r2SCAN+rVV10 run on magnesium aluminium oxide spinel finished: total magnetic moment per atom = 0.00 μB per atom
r2SCAN+rVV10 run on GaSiO3 (C2/c) finished: energy separation to the next conduction band at the CBM = 0.99 eV, minimum VB1–VB2 splitting over states near the VBM = 0.09 eV, hole effective mass in the lightest direction = 2.27 m_e, hole effective mass in the heaviest direction = 10.25 m_e, energy separation between the VBM and the opposite-spin valence band edge = 0.00 eV, VB1–VB2 splitting at the VBM = 1.26 eV
r2SCAN+rVV10 run on CrTeCl (P3m1) finished: formation energy from the elements = -0.94 eV atom⁻¹
r2SCANh run on MgHg8Zn7O16 (C2/m) finished: theoretical band gap Eg = 2.13 eV
r2SCAN meta-GGA run on TiPtZn2(010) slab (Cmcm) finished: γ_surf = 1.23 J/m^2
the study of a defect (r2SCAN, against HSE06's band edges) run on monoclinic gallium sesquioxide, Fe at the Ga position (Fe(Ga)) finished: mid-gap defect formation energy in the most favourable chemical-potential limit = 0.33 eV
r2SCAN meta-GGA run on Li (Im-3m) finished: total magnetic moment per atom = 0.00 μB per atom
r2SCAN meta-GGA run on LiMnSiO4 (Cmcm) finished: formation energy from the elements = -2.52 eV atom⁻¹
r2SCAN meta-GGA run on YNi47Cu16 (I4/mmm) finished: formation energy from the elements = 0.06 eV atom⁻¹
r2SCAN meta-GGA run on BaZn(CN2)2 (Pbca) finished: electronic part of the relative permittivity at the r²SCAN level = 3.45
r2SCAN+rVV10 run on Ag2BeSiS4(101) slab (I-4) finished: γ_surf = 0.63 J/m^2
r2SCAN+rVV10 run on KZr5Te10 (P-1), (01-1) surface, another cut finished: γ_surf = 0.16 J/m^2
r2SCAN+rVV10 run on InTi4Se8 (R-3m) finished: formation energy from the elements = -1.21 eV atom⁻¹
r2SCAN+U run on TaVO4 (I41md) finished: total magnetic moment per atom = 0.33 μB per atom
r2SCAN meta-GGA run on Mn12Fe17 (I-43m) finished: ρ = 7.44 g/cc, energy above the convex hull of competing phases = 180 meV per atom, E_coh per atom = 3.89 eV atom⁻¹, electronic density of states at the Fermi level N(EF) = 0.75 per eV per atom
r2SCAN+rVV10 run on PbHg7Cd24Se32 (P-43m) finished: ρ = 6.15 g/cc, energy above the convex hull of competing phases = 21 meV per atom, E_coh per atom = 2.57 eV atom⁻¹
SCAN run on Ba2Ag2Te3 (R-3m) finished: ρ = 5.99 g/cc
r2SCAN+rVV10 run on La2RhSi (Amm2) finished: average volume per atom = 24.7 Å³ per atom
the study of adsorption in HSE06+D4 (starting from r2SCAN+rVV10's structures) run on SrSn2P2(0001) slab (R-3m) (remark: at this coverage) finished: hydrogen adsorption energy E_ads at the HSE06-D4 level = 1.11 eV
r2SCAN meta-GGA run on HfZn (Pm-3m), face: (1 0 0) finished: minimum surface energy among terminations of the (100) plane = 1.67 J/m^2, WF of the (100) termination with the lowest surface energy = 4.25 eV
r2SCAN+rVV10 run on InGaO3 II finished: modulus of rigidity (G) = 83 GPa, Young modulus = 219 GPa
r2SCAN meta-GGA run on HfTi3N(31-2) slab (C2/m) finished: workfunction = 4.05 eV
r2SCAN+rVV10 run on ZnSb2Te4 (R-3m) finished: ρ = 6.48 g/cc, energy above the convex hull of competing phases = 75 meV per atom, E_coh per atom = 2.64 eV atom⁻¹
r2SCAN meta-GGA run on Cu2ZnSiTe4 (I-4) finished: electronic part of the relative permittivity at the r²SCAN level = 11.01